Simulation summary

DFT-HSE06 gives a substitutional Mo impurity at the Sn site (MoSn) in rutile tin(IV) oxide (P4$_{2}$/mnm, tetragonal) (charge 0, spin 1, about C2h symmetry, nucleus: O with 1 Mo at 2.01 Å and 2 Sn at 2.09 Å, 2.01 Å from the atom with the most spin, mean of 2 alike) a p-projected spin magnetization within the atom's PAW sphere of -0.014 electrons.

DD-PBE0 on HSE06 geometries gives a substitutional La impurity at the Al site next to a substitutional Si impurity at the Al site (LaAl–SiAl) in α-aluminium oxide (charge 0, spin 1/2, about C1 symmetry, nucleus: O with 1 Si at 1.71 Å, 2 Al at 1.83 to 1.93 Å and 1 La at 2.55 Å, 1.71 Å from the atom with the most spin) (remark: this charge is never the stable one) an isotropic ¹⁷O hyperfine constant A$_{iso}$ of -121 MHz, an axial component of the ¹⁷O hyperfine tensor, (A∥ − A$_{iso}$)/2 of -12.6 MHz and a spin-up minus spin-down electron count in the atom's Voronoi cell of 0.083 electrons.

HSE06-D3(BJ)//r2SCAN+rVV10 with a CCSD(T) cluster correction gives the etch step (*O)3Si(CH3) + Cl(g) → (*O)3Si(CH2•) + HCl(g) (Cl• taking H) on α-cristobalite SiO2(101) with 4.9 single silanols per nm² (1.63 nm² cell) (remark: this method missed its lab check on barriers; semilocal DFT tends to lower or remove radicals' barriers; the product is barely a minimum) an energy barrier for the back reaction from the adsorbed product complex of 0.15 eV.

HISS + one-dimensional multiphonon theory with HSE06 coupling gives Mg on Hf's site next to Ti on Hf's site in monoclinic HfO2 (P21/c) (net spin 0 μB at charge 0 and 1 μB at charge -1, in a metastable form at charge 0) (remark: may be a broken-symmetry spin state; one charge is never the lowest (negative U); the carrier changes its orbital on the way; the host also self-traps holes; from an extrapolated curve; near or past the s-wave limit, so it only shows fast capture; such values missed their lab check badly, and real capture can be far faster) a direct multiphonon hole capture cross-section at 300 K, charge state -1 of 7e-13 cm².

RPBE predicts that Al3Sc (Pm-3m) (L12 structure, in uniaxial strain normal to (110), lateral lattice held) (remark: not checked against measurements; in r2SCAN an instability sets in before the peak) has a uniaxial-strain ideal strength σ$_{ideal}$ at the first Cauchy stress maximum of 13.7 GPa and an engineering tensile strain at peak stress of 36 %.

harmonic transition-state theory on rev-vdW-DF2 gives the reaction Ru(C2H5)Cp(CO)2* → Ru(C2H4)Cp(CO)2* + H* on Ru(10-15) precovered with 1.8 (Cp) per nm² (1.69 nm² cell) (remark: this method missed its lab check on clean surfaces' barriers; the barrier may be far too high, as the path may not begin at the reactant's lowest pose; may be too fast, as any rise to the separated fragments isn't counted) a log10 of the forward rate constant in s⁻¹ at 200 °C of 1.7, a log10 of the forward rate constant in s⁻¹ at 300 °C of 3.5, a log10 of the forward rate constant in s⁻¹ at 400 °C of 4.9 and a log10 of the reactive sticking coefficient at 300 °C, neglecting site blocking by the layer of 0.0.

rev-vdW-DF2 predicts that the H-elimination step cyclo[C(CH$_{2}$CH$_{3}$)CH$_{2}$CH$_{2}$CH$_{2}$CH$_{2}$]* → cyclo[C(CH$_{2}$CH$_{3}$)CH$_{2}$CH$_{2}$CH$_{2}$CH]* + H* on a CoSi$_{2}$(110) slab with Co/Si termination (remark: this method missed its lab check) has an E$_{a}$ from the adsorbed reactant of 0.61 eV.

ωB97M-V/SMD//B3LYP-D4 gives the cleavage of the Si–O bond in the Ti silicate model cluster SiF$_{3}$-OTi(OH)$_{3}$ by aqueous OH⁻ (3 further explicit waters, etchant at 1 mol/L, associative path) (remark: this method missed its lab check; includes the metal's uptake of water; the metal may hold too few waters; forms with a further bridge, which can be much lower, were left out) an electronic energy of the third intermediate (an adduct) with respect to the isolated reactants of -145.5 kJ mol⁻¹, an electronic energy of the fourth transition structure (breaking of the Si–O bond) measured from the reactants at infinite separation of -116.7 kJ mol⁻¹ and an electronic energy change from the isolated reactants to the product complex of -142.6 kJ mol⁻¹.

DFT-r2SCAN predicts that an O atom (bonded to 3 Ga; 3.12 Å from the defect) at an O vacancy holding one H (charge -1; as H on metal; the missing O was bonded to 2 Ga and 1 Zn; nearest metals Ga at 1.4 Å, Ga at 1.8 Å, Zn at 2.8 Å, Ga at 3.2 Å and Ga at 3.3 Å) in amorphous Ga-Zn-O with Ga:Zn = 5:1 (remark: such values missed their lab check; a learned potential made the glass; metals trap two of the electrons) has a ¹⁷O QCC (C_Q) of 6.40 MHz and an electric field gradient asymmetry parameter of 0.46.

r2SCAN on HSE06 geometries gives Tc on Si's site in 4H-SiC (P63mc) (4H polytype, charge 0, spin 1/2, on the quasi-cubic site of Si, about C1 symmetry, nucleus: Tc with 4 C at 1.97 to 2.04 Å, part of the defect and with the most spin) (remark: transition-metal guests' couplings missed their lab check; the orbital term is left out, and may be large) an isotropic hyperfine coupling constant a$_{iso}$ of ⁹⁹Tc of -220 MHz and a technetium-99 anisotropic hyperfine coupling b (A∥ = a + 2b) of 92.1 MHz.

r2SCAN+rVV10 gives XeF$_{2}$ on clean MgO(100) (coverage 0.71 per nm², intact) (remark: at best metastable, as a reacted form is lower in r2SCAN+rVV10) a Q$_{Bader}$(adsorbate), net of -0.09 e and a vacuum energy level shift on adsorption of -0.06 eV.

r2SCAN+rVV10 on rev-vdW-DF2 geometries predicts that an ordered monolayer of the thiol C11H24S (R-SH → RS* + ½ H2, R = undecyl) on bare Al(111) (4.84 molecules per nm², 1 per cell) (remark: not checked against measurements; a thicker slab binds a little more weakly) has a reaction energy per molecule relative to the uncoated surface and gas-phase molecules (negative = favorable) of -1.91 eV.

r2SCAN+rVV10 predicts that a free-standing (011) slab of polar orthorhombic (Pca21) ZrO$_{2}$ with 8 cation layers (polar axis c, at -3% biaxial strain, bare) (remark: not checked against measurements; it may have no barrier to the lower form; only metastable) has a mean Bader charge of the cations in cation layer 1 from the face the polarization points toward of 2.58 e, a mean Bader charge of the cations in cation layer 2 from the face the polarization points toward of 2.64 e, a mean Bader charge of the cations in cation layer 3 from the face the polarization points toward of 2.67 e, a mean Bader charge of the cations in cation layer 4 from the face the polarization points toward of 2.68 e, a mean Bader charge of the cations in cation layer 5 from the face the polarization points toward of 2.68 e and a mean Bader charge of the cations in cation layer 6 from the face the polarization points toward of 2.68 e.

G0W0@ωB97X-D3(BJ)//ωB97X-D3(BJ) gives gaseous NbOBr3 (name: tribromooxoniobium) (remark: not checked against measurements) a binding energy of occupied level 7, counted from the highest, with levels of like energy grouped of 13.9 eV, a binding energy of occupied level 8, counted from the highest, with levels of like energy grouped of 14.0 eV, a binding energy of occupied level 9, counted from the highest, with levels of like energy grouped of 24.4 eV and a binding energy of occupied level 10, counted from the highest, with levels of like energy grouped of 28.0 eV.

r2SCAN+rVV10//rev-vdW-DF2 predicts that the bond scission step RhF$_{3}$* → RhF$_{2}$* + F* on the Al/Rh-terminated (110) facet of RhAl at an initial coverage of 3.0 Cl* per nm² (1.01 nm² cell) (remark: the same calculation in rev-vdW-DF2 missed its lab check on clean surfaces' barriers; the saddle has no imaginary mode on a rigid slab; the saddle is mainly another motion than the bond's breaking; further bonds break past the saddle) has an E$_{a}$ from the adsorbed reactant of 0.38 eV and a reverse E$_{a}$ relative to isolated adsorbed products of 0.74 eV.

one-shot HSE06 on r2SCAN+rVV10 orbitals and geometries gives an unsupported (100) nanosheet of 6 cation layers taken from the Pbcn polymorph of GeO$_{2}$ (isostructural with α-PbO$_{2}$) (indexed on a 4.3 × 5.3 × 4.8 Å cell, with 1 HF taken up on each face per 25 Å² cell) (remark: not checked against measurements; sensitive to the arrangement of H) a shift in bulk-based ionization potential from the bare-slab value (averaged over both surfaces) of -0.17 eV.

DFT-r2SCAN gives an O atom (of a hydroxyl; neighbours In at 2.13 Å (which has 6 O), In at 2.16 Å (6 O); H at 0.992 Å; 0.99 Å from the defect) at interstitial H (charge +1; as a hydroxyl; nearest metals In at 2.6 Å, In at 2.7 Å, In at 3.0 Å, In at 3.1 Å and In at 3.1 Å) in amorphous In-Zn-O with In:Zn = 2:1 (remark: not checked against measurements; a learned potential made the glass; includes a lasting rearrangement of the glass; without the cell's charged background, about 0.2 eV higher per unit of positive charge; with the core hole its sign may differ) an O 1s BE shift (initial state only) vs. mean O BE of the defect-free film of 0.17 eV and a ΔE$_{B}$(O 1s, initial state) with respect to the same site in the defect-free cell of 0.57 eV.

r2SCAN+rVV10//rev-vdW-DF2 gives HCHO/Rh(111) (methylcyclopentadienyl precoverage 1.9 nm⁻²) (1.57 nm² cell) (remark: the same calculation in rev-vdW-DF2 missed its lab check on clean surfaces; the slab's lower magnetic state isn't used) an adsorption energy (negative values indicate binding) of -1.32 eV.

r2SCAN+rVV10//rev-vdW-DF2 predicts that CO2 adsorbed on Si-terminated tetragonal WSi2(112) precovered with 9.6 CO per nm² (1.24 nm² cell) (remark: the same calculation in rev-vdW-DF2 missed its lab check on clean surfaces; the surface itself rearranges; the layer rearranges into a lower form than its reference; an adsorbed state may be short-lived; the layer has a lower arrangement that the search missed; the search may have missed a lower arrangement of the layer; may include a further rebuilding of the surface; the layer is metastable) has an adsorption energy (negative values indicate binding) of 0.64 eV.

PBE0-D3(BJ)//ωB97X-D3(BJ) gives the gas-phase addition MoO$_{2}$(C5H7O2)2 + HCHO → Mo(HCOO)(C5H7O2)2(OH) (acac: acetylacetonate) (remark: not checked against measurements) a relative enthalpy of the triplet transition state for step 1 of 2 at 298 K (separated reactants = 0) of 206.7 kJ mol⁻¹.

PBEsol ΔSCF on r2SCAN+rVV10 geometries gives a C atom (bonded to 3 H and Ga; one of 3 alike) of intact adsorbed GaMe3 on clean GaN(10$\bar{1}$0) surface (coverage 1.01 per nm²) (remark: not checked against measurements; at best metastable, as a reacted form is lower) a C 1s CLS (ref.: C bonded to 3 H and Ga in GaMe3 gas) of -1.62 eV.

DFT-PBEsol gives nickel atoms randomly occupying silicon lattice sites in dinickel silicide (Pnma, orthorhombic) (6.2 per 100 lattice sites, or 19% of the Si sites, begun with parallel moments) an approximate Si share of the projected DOS at the Fermi level of 4 % and an approximate Ni share of the projected DOS at the Fermi level of 96 %.

transition-state theory on r2SCAN+rVV10 predicts that the reaction N-AlMe2* + NH2 → N-AlMe(CH2)* + NH3 (hydrogen abstraction by a radical; following N-H* + AlMe3 → N-AlMe2* + CH4; the grafted Al is bonded to one N and one NH2 of the surface) on AlN (10$\bar{1}$0) facet with one Al–NH$_{2}$ bond per top Al and one N–H bond per top N (0.93 nm² cell) (remark: not checked against measurements) has a log10 of the first-order rate constant in s⁻¹ for barrier crossing from the adsorbed state at 400 °C of 11.0.

optB86b-vdW gives a 6-layer stack of BN in Ab Bc Ab Bc Ca Bc stacking (sites lettered from the bottom, anions in capitals) (remark: not checked against measurements) a VB edge position relative to E$_{vac}$ on the upper side of -5.860 eV and a CBM energy referenced to the top-surface vacuum level of -1.717 eV.